formula, space group, case, functional, remark, formation enthalpy [eV]
WTi7Si5Ge3, "Pm, #6", "neutral V(Ti) center (site 6 of 7), 32-atom cell, from the pure elements", HSE06, doubtful: it includes the strain energy of another functional's geometry, 2.36
Sc4AuSeS2, P2/m, "neutral Se vacancy, 32-atom cell, from the pure elements", PET-MAD-S 1.6 (machine-learned potential), -, 3.89
Ni5GeS2, "I4/mmm, #139", "neutral Ge(S) center, 32-atom cell, from the pure elements", r2SCAN, doubtful: it includes the strain energy of another functional's geometry, 1.42
RuAl6Si2, "P31m, #157", "neutral V(Si) center, 27-atom cell, from the pure elements", HSE06, doubtful: it includes the strain energy of another functional's geometry, 1.53
SrPt3, "R-3m, #166", "neutral V(Pt) center (site 3 of 3), 36-atom cell, Pt-rich", r2SCAN+D3(BJ)-ATM, -, 2.00
BaZn3P3, "Pm-3n, #223", "neutral P(Zn) center, 28-atom cell, from the pure elements", PBEsol, -, 0.51
RuIr6Ni, "P4/mmm, #123", "neutral V(Ir) center (next to 8 Ir and 4 Ni), 32-atom cell, from the pure elements", PET-OMat-S (machine-learned potential), -, 2.06
Ru4Ir, "R-3m, #166", "neutral V(Ir) center, 35-atom cell, Ru-rich", MACE-MPA-0 (machine-learned potential), -, 2.80
MgScSe2, P-3m1, "neutral Se vacancy (next to 6 Mg), 36-atom cell, from the pure elements", HSE06, doubtful: it includes the strain energy of another functional's geometry, 4.23
AgGaSe2O8, C2/m, "neutral Ag-on-Ga antisite, 48-atom cell, from the pure elements", AM05, doubtful: it includes the strain energy of another functional's geometry, 5.18
MoVS2Se2, Pm, "neutral Se vacancy (site 3 of 4), 24-atom cell, from the pure elements", r2SCAN+D3(BJ), -, 2.21
La2Cu4Ga3Sn, P-4m2, "neutral Cu-on-Ga antisite (4-fold site), 30-atom cell, from the pure elements", r2SCAN+SOC, doubtful: it includes the strain energy of another functional's geometry, 0.75
IrAg2Zn5, C2/m, "neutral Ag-on-Ir antisite, 32-atom cell, from the pure elements", r2SCAN+SOC, doubtful: it includes the strain energy of another functional's geometry, 0.96
Co4Cu, "I4/mmm, #139", "neutral V(Cu) center, 25-atom cell, Cu-rich", r2SCAN, -, 1.35
BaRhPd2Ga4, "R-3m, #166", "neutral V(Ga) center (13-fold site), 32-atom cell, from the pure elements", r2SCAN+SOC, doubtful: it includes the strain energy of another functional's geometry, 1.42
Zr5CuSb3, "P6_3/mcm, #193", "neutral V(Cu) center, 36-atom cell, from the pure elements", PBEsol, -, 0.94
Zr2TaC2, "C2/c, #15", "neutral Zr(i) center, 30-atom cell, from the pure elements", HSE06, doubtful: it includes the strain energy of another functional's geometry, 4.81
HfPtGe, "Pnma, #62", "neutral Hf(Pt) center, 24-atom cell, from the pure elements", vdW-DF3-opt1, doubtful: it includes the strain energy of another functional's geometry, 1.76
Ta4Mo3, "R-3m, #166", "neutral Mo(Ta) center (site 1 of 2), 28-atom cell, Mo-rich", PET-MAD-S 1.6 (machine-learned potential), -, -0.29
BaGaAl, "P3m1, #156", "neutral Ba(i) center, 54-atom cell, from the pure elements", PBEsol, -, 1.46
RaGa2SiSe6, "P1, #1", "neutral V(Ga) center (site 1 of 2), 30-atom cell, from the pure elements", r2SCAN+D4, doubtful: it includes the strain energy of another functional's geometry, 3.67
MoCo3Si5, "I-4m2, #119", "neutral Mo(Si) center (site 3 of 3), 36-atom cell, from the pure elements", LDA, doubtful: it includes the strain energy of another functional's geometry, 1.31
Li2MnF5, "C2/c, #15", "neutral V(Mn) center, 32-atom cell, from the pure elements", TM, doubtful: it includes the strain energy of another functional's geometry, 6.60
TiV2Ru, "F-43m, #216", "neutral vanadium antisite on the Ti site, 32-atom cell, from the pure elements", r2SCAN, -, -0.06